Simulation summary

crystal & space group & case & theory & remark & result \\
\hline
Ru (ruthenium) & P6$_{3}$/mmc & interstitial F atom at a coherent twin interface on the (10$\bar{1}$1) plane & PBEsol on r2SCAN geometries & not checked against measurements & defect–fault interaction energy at the energetically preferred fault site, negative if attractive -1.333 eV \\
SrTiO$_{3}$-based perovskite alloy with 1 Y on the Sr sublattice and 1 Al on the Ti sublattice per 8 formula units & - & SG P1, 1 SQS cell, unstressed, pc axes a ≤ b ≤ c & DFT-PBEsol & the same calculation in r2SCAN+rVV10 missed its lab check; the cell is polar, so this may be a frozen ferroelectric's response; omits the quantum motion that keeps real SrTiO3 non-polar & soft phonon frequency for polarization along a 81 cm-1; soft TO mode frequency for E ∥ b 78 cm-1; soft-mode frequency along the c axis 81 cm-1; soft-mode share of the a-axis lattice permittivity 0.32; relative contribution of the soft mode to the lattice dielectric constant along b 0.20; ratio of the soft-mode dielectric strength to the ionic permittivity along c 0.11 \\
InGaZnO$_{4}$ (IGZO) & P2/m & N$_{O}$-Li$_{Zn}$ associate, Ga and Zn ordered in rows, charge +1, spin 1/2, on the O site with 2 Ga and 2 Zn at a mean 2.03 Å, about C1 symmetry, nucleus: Zn with 4 O at 1.95 to 2.21 Å, 2.34 Å from the atom with the most spin & DD-PBE0 on HSE06 geometries & this charge is never the stable one; the isotropic part lacks core polarization & isotropic hyperfine coupling constant of ⁶⁷Zn 9.29 MHz; Zn-67 anisotropic HFCC A$_{dip}$ (A∥ = A$_{iso}$ + 2A_dip) 3.69 MHz \\
the gas-phase dissociation CuCp⁺ → Cu + Cp⁺ & - & - & ωB97M-V//ωB97X-D3(BJ) & not checked against measurements & energy of dissociation at 0 K 3.18 eV \\